β-Si₃N₄, complex formed by Si-site C and Si-site Hf, charge -3, spin 1/2, about C1 symmetry, nucleus: Si with 4 N at 1.77 to 1.91 Å and 1 C at 1.93 Å, 1.93 Å from the atom with the most spin / r²SCAN on HSE06 geometries (remark: the isotropic part lacks core polarization) / A_iso(²⁹Si): 19.7 MHz / ²⁹Si anisotropic hyperfine parameter b (with A∥ = a + 2b): 1.53 MHz
RuAl(110) bearing 4.0 F per nm² on the terrace, etch step *RuF3 + *F → RuF4(g) (the Ru is an adatom, and takes F from the terrace), 1.00 nm² cell / rev-vdW-DF2//r²SCAN+rVV10 (remark: not checked against measurements; its electronic state is in doubt; r2SCAN+rVV10's magnetism here may be an artefact) / ΔE_rxn (to adsorbed products): 1.05 eV
hydroxylated monoclinic ZrO2(-111), with 4.5 bridging OH per nm², surface Zr atom (bonded to 6 O, and to O of the adsorbate; 1.2 Å below the adsorbate-free surface's top heavy atom) beside intact adsorbed SiMe3(OMe), coverage 0.75 per nm² / r²SCAN ΔSCF on r²SCAN+rVV10 geometries (remark: its lab check passed, but had no case like this; its calibration, in a metal, may not carry over; a bond of the surface opens; less sure for a transition metal in a compound) / Zr 3d5/2 BE (vs. E_vac of the adsorbate-free surface, one-point calibration to experiment): 186.45 eV
SnS-structured monolayer SiTe, uniform polarization reversal at fixed lattice / r²SCAN+rVV10 (remark: not checked against measurements; the gap closes away from the polar form, so it's sensitive to the k-mesh) / energy barrier ΔE for ferroelectric switching: 105.81 meV per 4-atom cell
single Si atom on free-standing nanoporous graphene (one hexagon of six C atoms removed, 6 pore-edge atoms substituted by O), at the transition state for passing through / r²SCAN+rVV10 (remark: bonds of the sheet break open) / total magnetic moment: 2 μB
H-terminated Si(110) (apart from the reaction site), band of the Ge-H stretch of GeH bonded to Ge and two Si (one mode per cell) at the reacting site after the step Si2H6(g) → Si2H5* + H* (at two bonded surface atoms (bare Ge and bare Ge)), 1.3 nm² cell / r²SCAN+rVV10 (remark: not checked against measurements; the product may have lower forms) / per-cell infrared absorption intensity for light polarized normal to the surface: 9.8 km/mol
Q³ α-cristobalite SiO₂(101) surface (4.9 SiOH nm⁻²), band of the rock of CH3 bonded to C (the highest in wavenumber of 5 such; one mode per cell) at the reacting site after the step O-HfCl3* + tBuOH → O-HfCl2(OtBu)* + HCl (earlier: HfCl4 binds at O-H and loses Cl as HCl), 1.6 nm² cell / r²SCAN+rVV10 (remark: the product may have lower forms) / participation of the named motion in the band: 73 %
amorphous Ga2O3, O atom (bonded to 3 Ga; 2.65 Å from the defect) at an O vacancy holding two H (charge 0; as two H on metals; the missing O was bonded to 3 Ga; nearest metals Ga at 1.6 Å, Ga at 2.0 Å, Ga at 2.1 Å, Ga at 3.0 Å and Ga at 3.6 Å) / r2SCAN meta-GGA (remark: not checked against measurements; a learned potential made the glass; with the core hole its sign may differ) / initial-state oxygen 1s core-electron binding energy minus its mean value in the film without defects: 0.41 eV / initial-state oxygen 1s core-electron binding energy minus that of the same atom without the defect: 0.09 eV
amorphous InGaO_x (In/Ga = 1/5), O atom (bonded to 2 In and 1 Ga; 2.74 Å from the defect) at interstitial H (charge -1; as a hydroxyl; nearest metals Ga at 2.4 Å, Ga at 2.5 Å, In at 2.6 Å, Ga at 3.0 Å and Ga at 3.1 Å) / r2SCAN meta-GGA (remark: such values missed their lab check; a learned potential made the glass; metals trap two of the electrons, and in HSE06 such forms are almost never as stable as charge +1) / ¹⁷O quadrupole coupling constant (C_Q): 3.43 MHz / asymmetry ηQ of the quadrupole coupling tensor: 0.74
clean Mo(110), C atom (bonded to H, 2 C and Pt, and to Mo of the surface) of intact adsorbed Pt(MeCp)Me3, coverage 0.89 per nm² / r²SCAN ΔSCF on r²SCAN+rVV10 geometries (remark: not checked against measurements; partly dissociated, with a bond stretched by over 18%) / core-level C 1s binding-energy shift (relative to C bonded to H, 2 C and Pt in gaseous Pt(MeCp)Me3, 1.41, 1.43 and 2.33 Å from its heavy neighbours, after adding the adsorbate-free surface's work function): -1.25 eV / initial-state part of the C 1s shift (relative to C bonded to H, 2 C and Pt in gaseous Pt(MeCp)Me3, 1.41, 1.43 and 2.33 Å from its heavy neighbours, after adding the adsorbate-free surface's work function): 1.21 eV / final-state (screening) part of the C 1s shift (relative to C bonded to H, 2 C and Pt in gaseous Pt(MeCp)Me3, 1.41, 1.43 and 2.33 Å from its heavy neighbours, after adding the adsorbate-free surface's work function): -2.46 eV
freestanding HfO₂ membrane with (100) faces and 6 cation layers, derived from the antipolar orthorhombic Pbca polymorph, indexed on a 10.0 × 5.2 × 5.0 Å cell, with 4 H2O taken up on each face per 26 Å² cell / LDA on r²SCAN+rVV10 geometries (remark: the same calculation in r2SCAN+rVV10 missed its lab check; the bare film is only metastable) / E_ads per H₂O on the clean slab (negative if exothermic): -1.633 eV
a-GeS₂, one Ne atom / PBE0-D3(BJ) on r²SCAN+rVV10 geometries (remark: not checked against measurements; a learned potential made the glass; in some cells the top is approximate, as no saddle converged, or a lower site may be missing, or the barrier is only a lower bound for its path) / median diffusion activation energy ED (5 cells, maximum along the most favourable pathway through the glass, measured from the most stable site): 0.34 eV
wurtzite GaN [P63mc], Al on Ga's site next to Fe on Ga's site, net spin 5 μB at charge 0 and 4 μB at charge -1 / DD-r²SCAN (remark: such barriers missed their lab check, and real ones can be far lower) / height of the crossing point above the initial-state minimum in the configuration coordinate diagram, electron capture at q = 0: 0.00 eV / activation barrier for capture of an electron at charge 0, Marcus model: 0.00 eV
lone N ad-atom directly on InAs(110), with no layer in between / rev-vdW-DF2 (remark: not checked against measurements; the adatom is metastable, as it's lower once it enters or rearranges the surface) / adatom adsorption energy, E_ads = E(slab+atom) − E(slab) − E(atom): -2.779 eV
water attack on cluster-modeled AlN (AlF₂(H₂O)-NHAl(OH)₂(H₂O)) with Al-N bond rupture in aqueous solution, 3 further explicit waters, in pure water, hydrolysis / ωB97M-V/C-PCM//B3LYP-D4 (remark: this method missed its lab check; the metal has fewer neighbors than in many solids, so may react far more easily than its film; the metal may hold too few waters; ωB97M-V's barriers on metals are below measured ones; forms with a further bridge, which can be much lower, were left out) / ΔG‡(25 °C, largest rise from reactants or any earlier minimum): 54.7 kJ mol⁻¹ / lg(k/s⁻¹) per bond from Eyring theory in pure H2O at 25 °C: 3.2
added W atom in a-SiCN:H (H content 21 at.%), charge 0, mean over cells / PBEsol on r²SCAN geometries (remark: not checked against measurements; the glass is a bond-switching model; the guest binds to a flaw of the glass in some cells; a lower path may be missing; the glass settles at the lowest site, which raises the barrier) / diffusion barrier for 10 Å of travel starting at the global-minimum site: 5.12 eV
A-La₂O₃, O-site N, net spin 0 μB at charge +7 and 1 μB at charge +6, in a metastable form at charge +6 / HSE06 hybrid DFT (remark: it has rearranged away from the named sites; one charge is never the lowest (negative U); an unsure charge correction; the carrier changes its orbital on the way; such barriers missed their lab check, and real ones can be far lower) / activation barrier for capture of an electron at charge +7, Marcus model: 0.03 eV
a-Hf₂Si₂O₅N₂, one triplet O2 molecule, at one cell's lowest site, centred 2.44 Å from the nearest atom of the undisturbed glass, closest contact O to O 2.64 Å / r²SCAN+rVV10 (remark: not checked against measurements; a learned potential made the glass; the search can miss sites where the gas takes an electron or reacts) / ΔE_sol (free gas → dissolved state, negative if exothermic): 0.02 eV / ZPE correction to E_sol: 0.04 eV
w-AlN, Al-site Co, charge 0, spin 2, about Cs symmetry, nucleus: Al with 4 N at 1.88 to 1.90 Å, 3.12 Å from the atom with the most spin, mean of 2 alike / DD-PBE0 on HSE06 geometries / e²qQ/h of ²⁷Al: 1.44 MHz / ∫(ρ↑ − ρ↓) dV over the atom's Voronoi cell: 0.008 electrons
the reaction Si2H6* → 2 SiH3* on Si-terminated Mo3Si(110) precovered with 3.7 PF3 per nm², 1.35 nm² cell / rev-vdW-DF2 (remark: this method missed its lab check on clean surfaces' barriers; the layer rearranges into a higher form than its reference, and a lower one may exist; the saddle is mainly another motion than the bond's breaking) / activation energy from the adsorbed reactant: 0.15 eV / reverse activation energy relative to the separately adsorbed products: 0.71 eV / ETS relative to the gas-phase reactant: -0.79 eV
aqueous [Ca(H2SiO4)(H2O)6], capped octahedral, singlet, ligand bound by 1 O, protonated at O ×2; ligand, in any protonation state: silicate / B3LYP-D4/C-PCM with no outer waters / O–H bond length for the most positively charged H: 0.970 Å / vibrational zero-point energy: 468.7 kJ mol⁻¹ / coordination number of Ca: 7
initially bare diamond(100), with symmetric dimers (2×1), after adsorbing 1.0 HCl per nm², removal of one surface atom as CCl(g), 1.01 nm² cell / HSE06//r²SCAN+rVV10 (remark: not checked against measurements; an upper bound; r2SCAN+rVV10's magnetism here may be an artefact) / energy of removal at the most favourable site found, using surface ligands where any are needed: 8.74 eV
2H-MoSe₂:Sb (P63/mmc, [Sb] = 6.7×10²⁰ cm⁻³, 2.08% of Se sites), bulk layered crystal, periodic array of neutral dopants, at the undoped r2SCAN+rVV10 lattice, site symmetry 3m / r²SCAN+rVV10 (remark: not checked against measurements) / average first-shell distance around antimony: 2.733 Å / off-site displacement of the antimony atom: 0.26 Å / mean nearest-neighbour distance at the substitution site in the pristine host: 2.530 Å
substitutional Sc on the Ni site 0.7 Å below the Ni-terminated δ-Ni₂Si(100) surface, axes b < a < c, Sc relaxes off the site / RPBE on rescaled rev-vdW-DF2 geometries (remark: the same calculation in rev-vdW-DF2 missed its lab check on pure metals; the clean slab may be magnetic; run without spin, though it may be magnetic) / substitution energy of Sc for Ni relative to solid Sc and ferromagnetic bulk Ni: -0.10 eV